First-principles data

| crystal | symmetry | case | method | result |
|---|---|---|---|---|
| monoclinic GeSi$_{2}$ | #12 | (100) slab, H-passivated thin film, t = 11.8 Å | optB86b-vdW | conduction band minimum below the vacuum level 3.7 eV |
| Fe$_{3}$Al (triiron aluminide) | - | (110)-oriented film, ≈8-Å-thick layer | PBE | lattice parameter a 4.071 angstrom; cell parameter along the b axis 5.758 angstrom; mean nearest-neighbor separation 2.458 angstrom; distance between the outermost atomic planes 6.539 angstrom |